Relaxed structures from a DFT study of these cases:
- an N vacancy with added 2 H near the interface of Al2O3 on Al0.25Ga0.75N(0001)
- an N vacancy near the interface of Al2O3 on Al0.25Ga0.75N(0001)

They can include metastable forms and reference structures, such as a clean host or a free molecule. Learned potentials proposed many of the starting structures, and made any amorphous part.

A periodic cell (Al71Ga56H6N74O79, charge -1), relaxed in r2SCAN:
286
Lattice="11.4785 0 0 -0.4415 11.47 0 -0.3357 -0.4538 23.5157" pbc="T T T"
N 3.501 0.887 0.007
N 5.586 3.18 0.028
N 8.734 2.401 0.142
N 2.537 4.002 0.117
N 10.957 4.799 0.11
N 7.851 5.498 0.059
N 0.808 10.09 0.054
N 0.366 1.683 0.187
N 4.72 6.292 0.195
N 6.931 8.594 0.174
N 3.958 9.33 0.245
N 6.548 0.166 0.302
N 1.744 7.081 0.27
N 10.048 7.846 0.324
N 9.123 10.921 0.322
Al 5.186 1.459 0.718
Ga 2.191 2.18 0.72
Ga 10.488 3.008 0.746
Ga 7.36 3.721 0.682
Ga 4.33 4.465 0.762
Ga 1.229 5.254 0.806
Ga 9.58 6.001 0.81
Ga 6.547 6.765 0.777
Al 3.495 7.573 0.84
Ga 0.364 8.351 0.849
Al 5.677 9.837 0.848
Ga 2.574 10.624 0.753
Ga 10.966 11.341 0.802
Al 8.296 0.722 0.873
Ga 8.675 9.093 0.899
N 8.261 0.682 2.746
N 5.19 1.391 2.656
N 2.169 2.166 2.688
N 10.536 2.966 2.698
N 7.416 3.726 2.674
N 4.326 4.489 2.716
N 6.536 6.796 2.728
N 3.41 7.554 2.722
N 5.679 9.889 2.728
N 2.567 10.665 2.707
N 10.965 11.371 2.741
N 1.255 5.3 2.755
N 9.627 6.011 2.76
N 0.409 8.302 2.786
N 8.74 9.089 2.811
Al 6.524 0.179 3.325
Al 3.461 0.93 3.326
Ga 8.754 2.474 3.349
Ga 5.655 3.195 3.309
Ga 2.563 3.968 3.349
Ga 3.888 9.359 3.334
Ga 0.388 1.695 3.361
Ga 10.966 4.742 3.383
Ga 7.846 5.501 3.355
Ga 4.765 6.28 3.351
Al 1.698 7.041 3.377
Ga 10.085 7.805 3.383
Ga 6.967 8.577 3.403
Ga 0.824 10.113 3.393
Ga 9.183 10.89 3.392
N 6.558 0.165 5.212
N 3.436 0.89 5.229
N 0.35 1.716 5.317
N 8.815 2.473 5.301
N 5.67 3.22 5.255
N 2.565 3.961 5.298
N 10.952 4.699 5.339
N 7.833 5.543 5.302
N 4.815 6.308 5.304
N 1.686 7.026 5.272
N 10.058 7.833 5.329
N 7.013 8.554 5.348
N 3.87 9.375 5.272
N 0.85 10.12 5.33
N 9.204 10.832 5.339
Ga 8.313 0.675 5.918
Ga 5.212 1.423 5.874
Ga 7.441 3.728 5.909
Ga 4.339 4.498 5.893
Ga 9.628 6.02 5.92
Al 6.55 6.8 5.908
Ga 3.451 7.579 5.915
Ga 0.372 8.325 5.942
Al 8.758 9.082 5.93
Ga 5.655 9.865 5.906
Al 2.586 10.626 5.909
Ga -0.056 -0.087 5.972
Ga 2.145 2.167 5.979
Al 10.537 2.948 5.952
Ga 1.25 5.242 5.96
N 5.244 1.447 7.782
N 4.287 4.489 7.832
N 6.552 6.799 7.793
N 8.775 9.093 7.823
N 5.614 9.867 7.848
N 2.615 10.577 7.769
N -0.019 -0.057 7.928
N 8.337 0.703 7.865
N 10.54 2.893 7.858
N 7.478 3.702 7.852
N 1.282 5.21 7.936
N 9.641 6.006 7.858
N 3.456 7.614 7.865
N 0.369 8.312 7.885
N 2.119 2.201 7.952
Ga 5.662 3.227 8.42
Ga 4.775 6.29 8.415
Ga 6.98 8.614 8.437
Ga 6.549 0.193 8.486
Al 8.782 2.446 8.455
Al 2.601 3.937 8.504
Ga 10.929 4.709 8.503
Ga 7.861 5.518 8.467
Ga 1.698 7.049 8.503
Ga 10.078 7.789 8.505
Al 3.875 9.383 8.451
Ga 0.868 10.104 8.549
Ga 9.229 10.882 8.499
Al 0.387 1.677 8.57
Ga 3.501 0.883 8.653
H 2.435 0.251 9.847
N 8.78 2.482 10.336
N 5.634 3.317 10.348
N 4.755 6.294 10.335
N 6.535 0.205 10.435
N 2.645 3.957 10.429
N 7.81 5.538 10.415
N 6.928 8.694 10.37
N 3.831 9.461 10.359
N 9.225 10.879 10.443
N 0.261 1.704 10.517
N 10.877 4.702 10.473
N 1.694 7.028 10.478
N 10.029 7.734 10.452
N 0.764 9.947 10.529
Ga 4.989 1.503 10.798
Ga 7.404 3.71 10.91
Ga 1.234 5.211 10.89
Al 4.395 4.559 10.985
Ga 6.5 6.865 10.953
Ga 3.489 7.624 10.972
Ga 8.739 9.11 10.988
Al 5.597 9.945 10.966
Ga 8.295 0.693 11.056
Al 10.434 2.951 11.057
Ga 0.297 8.204 11.149
Al 2.439 10.59 11.085
Ga -0.062 -0.185 11.181
Ga 1.962 2.302 11.241
Ga 9.526 5.996 11.168
H 2.785 1.017 11.541
H 8.404 0.744 12.589
O 4.75 4.788 12.742
O 1.106 5.078 12.719
O 6.604 7.339 12.726
O 5.363 9.9 12.713
O 4.693 2.066 12.828
O 7.341 3.386 12.753
O 3.868 7.483 12.779
O 9.071 8.979 12.822
O 10.379 3.038 12.887
O 2.596 10.718 12.897
O 9.008 6.117 13.015
O -0.247 10.776 13.011
O 1.788 2.602 13.135
O 0.213 7.915 13.072
Al 8.162 7.659 13.547
Al 5.683 3.383 13.591
Al 0.442 3.69 13.739
Al 5.323 8.293 13.679
Al 8.749 2.865 13.751
Al 3.983 6.032 13.805
Al 0.824 6.43 13.804
Al 4.185 10.741 13.783
Al 10.576 9.238 13.932
Al 3.303 2.233 13.971
Al 1.151 11.183 14.197
O 8.688 1.298 14.642
O -0.368 5.374 14.622
O 2.395 6.191 14.667
O 5.542 0.404 14.801
O 4.131 3.601 14.846
Al 9.317 5.713 14.798
O 6.969 8.566 14.753
O 4.253 9.321 14.848
O 5.096 6.784 14.919
O 3.088 0.729 14.965
O 9.585 7.601 15.002
O 0.442 0.814 15.1
O 6.671 2.922 15.08
O 9.019 3.963 15.069
O 0.759 9.676 15.133
O 9.476 10.207 15.125
Al 10.168 0.463 15.272
Al 7.034 1.099 15.426
O 0.797 3.397 15.468
O 7.517 5.856 15.545
Al 8 9.554 15.841
Al 6.503 7.245 16.003
Al 7.483 4.14 16.184
Al 4.497 0.768 16.324
Al -0.139 4.761 16.377
Al 2.344 6.364 16.434
O 7.259 11.019 16.409
Al 4.028 9.043 16.532
Al 0.534 1.949 16.575
Al 4.341 3.884 16.583
O 2.512 8.116 16.738
O 10.296 1.29 16.806
O 9.737 5.705 16.848
Al 0.989 9.136 16.779
O 0.729 6.163 16.908
Al 9.639 7.491 16.908
O 6.135 1.349 17.029
O 7.981 8.189 16.992
O 3.802 2.282 17.12
O 5.919 4.431 17.236
O 5.305 7.962 17.216
O 3.259 5.131 17.304
O 10.807 8.79 17.305
O 3.937 10.674 17.28
O -0.243 3.425 17.597
O 8.469 3.712 17.679
Al 7.148 0.302 17.925
O 1.499 1.347 18.017
Al 9.592 2.397 17.973
O 1.571 9.824 18.37
Al 9.067 5.258 18.57
O 8.466 1.115 18.663
Al 3.253 2.242 18.801
O 9.723 7.143 18.884
Al 5.063 7.59 18.935
Al 10.267 9.205 18.983
Al 1.512 -0.073 19.11
Al 5.883 4.552 19.055
O 5.889 10.711 19.078
O 2.095 3.602 19.217
Al 2.92 5.229 19.246
O 8.673 10.029 19.205
Al 4.072 10.579 19.197
O -0.64 10.925 19.188
O 4.644 5.929 19.309
O 3.741 8.739 19.262
Al 0.264 3.364 19.357
O 1.686 6.572 19.369
O 3.395 0.537 19.467
O 10.536 2.063 19.508
O 4.779 3.196 19.526
O 10.628 4.856 19.525
Al 1.947 8.376 19.525
Al 9.832 0.389 19.562
O 7.519 5.136 19.58
Al -0.181 6.587 19.699
Al 7.098 9.61 19.712
O 6.495 8.013 19.796
O 0.125 8.442 19.956
O 1.58 -0.336 21.022
O 6.713 1.998 21.209
O 0.542 3.526 21.227
O 3.038 5.044 21.175
O 3.983 10.537 21.183
O 9.282 0.522 21.29
O 2.052 8.595 21.344
O 3.401 2.207 21.428
Al 5.223 2.852 21.415
O 5.789 4.678 21.416
Al 3.184 0.381 21.547
O 8.929 3.772 21.47
Al 7.586 5.049 21.516
O 10.83 6.302 21.468
O 7.224 9.679 21.486
O 8.021 6.845 21.598
O 4.823 7.561 21.59
O 10.014 9.197 21.61
Al 0.474 9.52 21.625
Al 10.588 4.476 21.709
Al 6.625 7.992 21.747
Al 8.333 2.039 21.763
Al 2.237 3.558 21.753
Al 4.466 5.816 21.845
Al 3.674 8.928 21.897
Al 9.629 7.462 22.015
Al 8.739 10.392 22.022
H 0.025 1.207 22.681
H 6.243 -0.304 22.792
H 1.37 6.646 22.766

A periodic cell (Al71Ga56H6N74O79, charge -1), relaxed in r2SCAN:
286
Lattice="11.4785 0 0 -0.4415 11.47 0 -0.3357 -0.4538 23.5157" pbc="T T T"
N 3.5 0.889 0.005
N 5.583 3.183 0.028
N 8.733 2.402 0.14
N 2.535 4.004 0.112
N 10.956 4.8 0.104
N 7.851 5.501 0.059
N 0.806 10.094 0.054
N 0.364 1.685 0.185
N 4.716 6.297 0.197
N 6.928 8.595 0.174
N 3.955 9.333 0.244
N 6.546 0.167 0.302
N 1.743 7.086 0.272
N 10.048 7.848 0.323
N 9.121 10.922 0.321
Al 5.184 1.461 0.717
Ga 2.189 2.183 0.715
Ga 10.487 3.01 0.741
Ga 7.36 3.724 0.678
Ga 4.326 4.47 0.759
Ga 1.227 5.258 0.8
Ga 9.58 6.003 0.806
Ga 6.545 6.767 0.776
Al 3.493 7.579 0.843
Al 5.673 9.838 0.849
Ga 2.572 10.627 0.752
Ga 10.964 11.343 0.801
Al 8.294 0.724 0.869
Ga 0.363 8.357 0.85
Ga 8.673 9.094 0.896
N 8.258 0.687 2.741
N 5.188 1.398 2.655
N 2.167 2.171 2.683
N 10.533 2.973 2.692
N 7.416 3.733 2.669
N 4.323 4.497 2.712
N 6.533 6.802 2.727
N 3.408 7.565 2.727
N 5.672 9.892 2.731
N 2.566 10.673 2.708
N 10.965 11.375 2.742
N 1.252 5.307 2.75
N 9.626 6.019 2.754
N 0.408 8.312 2.788
N 8.736 9.094 2.808
Al 6.522 0.182 3.32
Al 3.459 0.937 3.325
Ga 8.751 2.479 3.341
Ga 5.654 3.206 3.3
Ga 2.56 3.974 3.341
Ga 4.763 6.288 3.35
Ga 3.881 9.371 3.346
Ga 0.385 1.703 3.353
Ga 10.963 4.75 3.376
Ga 7.846 5.509 3.352
Al 1.696 7.047 3.375
Ga 10.083 7.812 3.38
Ga 6.964 8.583 3.404
Ga 0.828 10.122 3.4
Ga 9.179 10.894 3.386
N 6.558 0.168 5.206
N 3.437 0.904 5.23
N 5.672 3.238 5.244
N 0.345 1.728 5.307
N 8.808 2.479 5.293
N 2.563 3.966 5.289
N 10.944 4.71 5.329
N 7.835 5.556 5.299
N 4.812 6.32 5.301
N 1.685 7.033 5.268
N 10.058 7.846 5.324
N 7.01 8.562 5.35
N 3.858 9.396 5.292
N 0.859 10.137 5.343
N 9.198 10.838 5.332
Ga 5.222 1.44 5.848
Ga 8.311 0.681 5.912
Al 10.529 2.96 5.939
Ga 7.442 3.742 5.9
Ga 4.334 4.509 5.886
Ga 1.245 5.245 5.947
Ga 9.629 6.035 5.921
Al 6.547 6.808 5.909
Ga 3.448 7.59 5.917
Ga 0.372 8.334 5.936
Al 8.757 9.088 5.932
Ga 5.653 9.871 5.912
Al 2.587 10.657 5.942
Ga -0.067 -0.075 5.958
Ga 2.139 2.177 5.972
N 5.28 1.473 7.748
N 10.525 2.907 7.841
N 7.484 3.721 7.844
N 4.279 4.496 7.824
N 6.548 6.805 7.793
N 8.779 9.097 7.825
N 2.622 10.652 7.839
N -0.037 -0.041 7.904
N 8.332 0.706 7.862
N 1.275 5.199 7.912
N 9.646 6.029 7.86
N 3.452 7.633 7.862
N 0.381 8.33 7.874
N 5.609 9.871 7.854
N 2.114 2.192 7.951
Al 8.773 2.452 8.446
Ga 5.672 3.252 8.398
Ga 4.767 6.302 8.421
Ga 6.985 8.614 8.441
Ga 6.55 0.192 8.472
Al 0.36 1.692 8.544
Al 2.591 3.936 8.498
Ga 10.923 4.718 8.496
Ga 7.868 5.534 8.469
Ga 1.695 7.037 8.484
Ga 10.099 7.807 8.524
Al 3.871 9.394 8.488
Ga 0.856 10.13 8.52
Ga 9.225 10.886 8.5
Ga 3.579 0.954 8.629
N 8.755 2.47 10.326
N 5.618 3.285 10.329
N 4.758 6.263 10.335
N 6.487 0.189 10.432
N 2.637 3.917 10.422
N 7.822 5.536 10.416
N 1.686 6.961 10.422
N 6.952 8.679 10.373
N 3.867 9.404 10.377
N 0.806 10.075 10.444
N 9.213 10.883 10.445
N 0.222 1.71 10.477
N 10.86 4.691 10.464
N 10.094 7.764 10.473
Ga 4.98 1.475 10.751
Ga 7.392 3.709 10.901
Ga 1.219 5.173 10.881
Al 10.41 2.947 11.042
Al 4.382 4.532 10.975
Ga 6.497 6.85 10.958
Ga 3.459 7.569 11.013
Ga 8.765 9.104 10.998
Al 5.607 9.904 10.964
Ga 8.271 0.687 11.051
Ga -0.055 -0.162 11.16
Ga 1.941 2.246 11.208
Ga 9.549 6.016 11.171
Ga 0.411 8.245 11.186
H 2.594 0.849 11.352
Al 2.409 10.094 11.416
H 2.064 8.673 12.125
H 8.347 0.72 12.586
O 7.318 3.34 12.736
O 4.753 4.735 12.73
O 1.096 5.041 12.714
O 6.638 7.304 12.731
O 5.391 9.854 12.716
O 4.63 2.025 12.753
O 3.96 7.39 12.789
O 9.06 8.983 12.835
O 10.361 3.009 12.874
O 9.018 6.092 13.016
O -0.186 10.732 12.98
O 2.662 10.859 13.028
O 1.767 2.543 13.103
O 0.115 7.847 13.109
Al 5.66 3.33 13.561
Al 8.187 7.638 13.557
Al 8.732 2.84 13.74
Al 0.433 3.647 13.727
Al 5.354 8.224 13.689
Al 4.002 5.963 13.826
Al 0.804 6.39 13.807
Al 4.266 10.692 13.807
Al 10.582 9.23 13.924
Al 3.271 2.196 13.965
Al 1.596 -0.26 14.239
O 8.659 1.277 14.639
O -0.38 5.329 14.623
O 2.393 6.166 14.653
O 5.499 0.425 14.804
O 4.118 3.57 14.827
Al 9.31 5.683 14.805
O 6.969 8.528 14.764
O 4.298 9.277 14.86
O 5.107 6.718 14.95
O 9.561 7.571 15.014
O 0.389 0.815 15.071
O 3.009 0.813 15.088
O 6.643 2.902 15.068
O 8.996 3.932 15.061
O 0.764 9.688 15.144
O 9.471 10.19 15.125
Al 10.132 0.449 15.283
Al 7.01 1.09 15.432
O 0.811 3.375 15.459
O 7.524 5.832 15.564
Al 7.995 9.528 15.843
Al 6.507 7.215 16.024
Al 7.468 4.117 16.178
Al 4.452 0.784 16.346
Al -0.128 4.743 16.373
Al 2.347 6.362 16.418
O 7.239 10.997 16.398
Al 4.034 9.031 16.544
Al 0.532 1.93 16.563
Al 4.331 3.882 16.57
O 2.514 8.11 16.731
O 10.285 1.275 16.811
Al 0.989 9.126 16.78
O 9.745 5.681 16.852
O 0.731 6.157 16.887
Al 9.637 7.469 16.909
O 6.122 1.334 17.032
O 7.979 8.175 17.007
O 3.811 2.303 17.161
O 5.911 4.416 17.232
O 5.306 7.949 17.228
O 3.255 5.131 17.296
O 10.806 8.772 17.302
O 3.93 10.667 17.28
O -0.242 3.41 17.59
O 8.459 3.696 17.677
Al 7.138 0.285 17.921
O 1.484 1.334 18.011
Al 9.584 2.385 17.971
O 1.568 9.815 18.372
Al 9.066 5.241 18.565
O 8.457 1.098 18.659
Al 3.28 2.253 18.838
O 9.721 7.128 18.882
Al 5.06 7.581 18.944
Al 5.884 4.545 19.049
Al 10.265 9.196 18.977
Al 1.506 -0.077 19.105
O 5.883 10.695 19.077
O 2.098 3.598 19.223
Al 2.914 5.23 19.239
O 8.67 10.018 19.203
Al 4.066 10.57 19.197
O -0.644 10.915 19.187
Al 0.264 3.347 19.35
O 4.642 5.918 19.308
O 3.735 8.73 19.263
O 1.678 6.567 19.362
O 3.394 0.533 19.466
O 10.526 2.056 19.506
O 4.795 3.192 19.548
O 10.629 4.842 19.525
Al 1.94 8.37 19.526
Al 9.827 0.378 19.558
O 7.517 5.129 19.577
Al -0.187 6.578 19.698
Al 7.096 9.599 19.711
O 6.492 8.003 19.802
O 0.118 8.434 19.956
O 1.577 -0.339 21.019
O 6.712 1.991 21.218
O 0.538 3.513 21.224
O 3.033 5.047 21.174
O 3.978 10.532 21.182
O 9.28 0.517 21.287
O 2.046 8.591 21.345
O 3.397 2.206 21.419
Al 5.228 2.854 21.426
O 5.789 4.681 21.428
Al 3.18 0.378 21.543
O 8.925 3.769 21.468
Al 7.584 5.049 21.515
O 10.827 6.296 21.466
O 7.223 9.676 21.485
O 8.02 6.844 21.599
O 4.818 7.56 21.59
O 10.012 9.196 21.613
Al 0.469 9.52 21.623
Al 2.233 3.558 21.747
Al 10.586 4.469 21.7
Al 6.622 7.99 21.748
Al 8.334 2.036 21.761
Al 4.462 5.815 21.847
Al 3.669 8.925 21.897
Al 9.629 7.46 22.014
Al 8.737 10.389 22.021
H 0.023 1.207 22.679
H 6.239 -0.305 22.791
H 1.37 6.654 22.767

A periodic cell (Al71Ga56H6N74O79, charge +1), relaxed in r2SCAN:
286
Lattice="11.4785 0 0 -0.4415 11.47 0 -0.3357 -0.4538 23.5157" pbc="T T T"
N 3.489 0.888 0.02
N 5.576 3.179 0.043
N 2.528 4 0.124
N 10.945 4.797 0.111
N 7.841 5.496 0.068
N 0.799 10.093 0.064
N 0.354 1.685 0.198
N 8.721 2.4 0.15
N 4.71 6.292 0.202
N 6.918 8.594 0.186
N 6.533 0.166 0.319
N 1.732 7.082 0.274
N 10.037 7.845 0.33
N 3.944 9.33 0.256
N 9.11 10.922 0.331
Al 5.172 1.459 0.725
Ga 2.179 2.18 0.718
Ga 10.471 3.009 0.741
Ga 7.349 3.721 0.681
Ga 4.321 4.467 0.759
Ga 1.215 5.256 0.796
Ga 9.568 6.001 0.805
Ga 6.537 6.765 0.776
Al 3.483 7.573 0.838
Ga 0.351 8.352 0.845
Ga 2.562 10.624 0.755
Ga 10.952 11.34 0.799
Al 8.281 0.722 0.876
Ga 8.663 9.093 0.897
Al 5.664 9.837 0.854
N 5.168 1.394 2.68
N 2.149 2.169 2.704
N 10.509 2.972 2.7
N 7.397 3.729 2.686
N 4.313 4.493 2.723
N 6.52 6.8 2.736
N 3.393 7.558 2.728
N 5.659 9.892 2.744
N 2.548 10.67 2.727
N 10.942 11.373 2.746
N 8.237 0.685 2.758
N 1.232 5.306 2.753
N 9.607 6.015 2.762
N 0.389 8.306 2.789
N 8.72 9.092 2.816
Al 6.504 0.181 3.328
Al 3.439 0.933 3.326
Ga 0.354 1.7 3.335
Ga 8.731 2.477 3.347
Ga 5.639 3.202 3.303
Ga 2.545 3.984 3.322
Ga 4.75 6.286 3.343
Ga 3.869 9.359 3.329
Ga 10.943 4.748 3.371
Ga 7.83 5.505 3.352
Al 1.677 7.046 3.365
Ga 10.064 7.807 3.373
Ga 6.95 8.579 3.401
Ga 0.798 10.113 3.38
Ga 9.158 10.891 3.384
N 6.527 0.172 5.236
N 3.406 0.898 5.274
N 0.302 1.724 5.304
N 8.78 2.474 5.315
N 5.65 3.227 5.272
N 2.545 3.986 5.284
N 10.921 4.704 5.337
N 7.812 5.548 5.312
N 4.796 6.316 5.306
N 1.662 7.036 5.267
N 10.03 7.839 5.328
N 3.843 9.379 5.287
N 0.817 10.125 5.332
N 9.169 10.839 5.344
N 6.988 8.564 5.357
Ga 5.209 1.443 5.845
Ga 11.382 -0.083 5.948
Ga 8.289 0.679 5.922
Ga 2.074 2.217 5.881
Al 10.497 2.961 5.943
Ga 7.423 3.741 5.911
Ga 4.321 4.515 5.878
Ga 1.214 5.257 5.933
Ga 9.606 6.03 5.917
Al 6.531 6.808 5.905
Ga 3.427 7.575 5.904
Ga 0.339 8.322 5.925
Al 8.735 9.084 5.929
Ga 5.632 9.861 5.908
Al 2.545 10.602 5.874
N 5.185 1.463 7.836
N 4.274 4.499 7.826
N 6.537 6.811 7.796
N 8.76 9.098 7.83
N 2.568 10.599 7.806
N -0.061 -0.043 7.908
N 8.278 0.704 7.891
N 2.06 2.235 7.919
N 10.502 2.898 7.862
N 7.447 3.704 7.873
N 1.249 5.209 7.907
N 9.624 6.018 7.864
N 3.43 7.626 7.857
N 0.352 8.319 7.871
N 5.58 9.876 7.863
Ga 3.406 0.932 8.145
Ga 5.64 3.263 8.429
Ga 4.76 6.312 8.411
Ga 6.969 8.618 8.441
Ga 6.502 0.181 8.492
Al 0.327 1.684 8.538
Al 8.751 2.446 8.464
Al 2.581 3.987 8.47
Ga 10.905 4.719 8.5
Ga 7.848 5.535 8.468
Ga 1.674 7.042 8.48
Ga 10.071 7.796 8.521
Al 3.857 9.368 8.48
Ga 0.793 10.098 8.527
Ga 9.195 10.882 8.501
N 4.775 6.28 10.327
N 8.778 2.452 10.355
N 5.613 3.287 10.369
N 2.666 3.989 10.387
N 7.819 5.546 10.419
N 1.681 6.978 10.425
N 6.942 8.71 10.375
N 3.853 9.398 10.361
N 0.819 10.073 10.449
N 6.401 0.211 10.463
N 0.341 1.683 10.498
N 10.865 4.682 10.475
N 10.082 7.763 10.47
N 9.209 10.894 10.455
H 3.419 1.269 10.619
Ga 7.431 3.736 10.925
Ga 1.211 5.199 10.885
Al 4.399 4.582 10.992
Ga 6.505 6.874 10.967
Ga 3.462 7.554 11.009
Ga 8.758 9.103 11.015
Al 5.575 9.891 10.986
Ga 8.276 0.677 11.075
Ga 5.224 1.579 11.097
Ga 2.038 2.335 11.125
Al 10.456 2.929 11.057
Ga -0.052 -0.193 11.188
Ga 9.548 6.019 11.191
Ga 0.385 8.23 11.201
Al 2.412 10.019 11.427
H 2.071 8.659 12.194
H 8.22 0.647 12.606
O 7.331 3.339 12.747
O 4.765 4.745 12.746
O 1.16 4.986 12.715
O 6.638 7.331 12.732
O 5.35 9.881 12.726
O 3.974 7.401 12.777
O 9.068 8.969 12.837
O 4.724 2.035 12.853
O 10.399 2.962 12.876
O 2.663 10.987 12.907
O 1.87 2.442 13.004
O 9.011 6.081 13.019
O -0.183 10.697 12.977
O 0.122 7.799 13.096
Al 5.698 3.397 13.648
Al 8.186 7.634 13.575
Al 0.476 3.597 13.71
Al 5.352 8.254 13.708
Al 8.752 2.839 13.763
Al 4.015 5.992 13.832
Al 0.827 6.35 13.811
Al 4.222 10.728 13.828
Al 3.306 2.179 14.025
Al 10.582 9.18 13.96
Al 1.583 -0.268 14.228
O 8.673 1.262 14.615
O -0.364 5.28 14.591
O 2.416 6.162 14.647
O 5.522 0.423 14.821
O 4.149 3.566 14.847
Al 9.333 5.679 14.817
O 6.972 8.547 14.768
O 5.119 6.745 14.948
O 4.251 9.295 14.853
O 0.4 0.822 15.042
O 9.596 7.576 14.999
O 3.047 0.749 15.071
O 6.685 2.909 15.095
O 9.022 3.928 15.069
O 0.774 9.671 15.126
O 9.482 10.184 15.126
Al 10.143 0.442 15.279
O 0.898 3.347 15.422
Al 7.035 1.081 15.451
O 7.532 5.835 15.54
Al 8.006 9.535 15.858
Al 6.524 7.222 16.036
Al 7.495 4.129 16.204
Al 4.49 0.769 16.38
Al -0.099 4.736 16.352
Al 2.367 6.367 16.418
O 7.265 11.008 16.413
Al 0.555 1.925 16.562
Al 4.348 3.883 16.602
Al 4.041 9.036 16.553
O 2.526 8.111 16.728
O 10.302 1.284 16.792
O 9.761 5.677 16.82
O 0.736 6.175 16.829
Al 1 9.119 16.777
Al 9.66 7.463 16.917
O 6.145 1.337 17.047
O 7.995 8.16 16.993
O 3.821 2.291 17.152
O 5.93 4.429 17.242
O 5.317 7.955 17.229
O 3.26 5.129 17.298
O 10.813 8.78 17.296
O 3.951 10.663 17.297
O -0.201 3.409 17.561
O 8.486 3.702 17.683
Al 7.158 0.289 17.945
O 1.509 1.318 17.991
Al 9.605 2.384 17.968
O 1.57 9.808 18.368
Al 9.08 5.246 18.568
O 8.481 1.107 18.662
Al 3.281 2.245 18.834
O 9.729 7.11 18.86
Al 5.064 7.584 18.949
Al 10.278 9.214 18.971
Al 1.52 -0.081 19.103
Al 5.889 4.551 19.069
O 5.896 10.7 19.093
O 2.106 3.593 19.218
Al 2.917 5.228 19.249
O 8.679 10.018 19.205
Al 4.081 10.569 19.221
O -0.634 10.925 19.183
Al 0.279 3.358 19.346
O 4.642 5.921 19.313
O 1.674 6.565 19.348
O 3.738 8.73 19.271
O 3.4 0.529 19.473
O 10.554 2.06 19.491
O 4.793 3.191 19.541
O 10.643 4.84 19.507
Al 1.94 8.368 19.529
Al 9.844 0.388 19.57
O 7.528 5.129 19.581
Al -0.186 6.577 19.703
Al 7.106 9.598 19.723
O 6.495 8.004 19.808
O 0.113 8.432 19.956
O 1.579 -0.343 21.022
O 6.705 1.982 21.225
O 0.54 3.519 21.226
O 3.03 5.045 21.178
O 3.979 10.531 21.197
O 9.289 0.524 21.295
O 3.398 2.204 21.43
Al 5.223 2.848 21.42
O 5.788 4.676 21.421
O 2.041 8.584 21.35
O 8.925 3.763 21.472
Al 7.586 5.047 21.514
O 10.814 6.29 21.464
O 7.227 9.674 21.496
Al 3.178 0.377 21.55
O 8.015 6.842 21.609
O 4.817 7.559 21.6
O 10.015 9.197 21.626
Al 0.466 9.518 21.627
Al 10.584 4.463 21.706
Al 8.327 2.033 21.766
Al 2.232 3.556 21.755
Al 4.462 5.813 21.847
Al 6.619 7.99 21.754
Al 3.664 8.921 21.903
Al 9.623 7.46 22.018
Al 8.738 10.392 22.027
H 0.014 1.209 22.691
H 6.225 -0.304 22.808
H 1.361 6.65 22.768
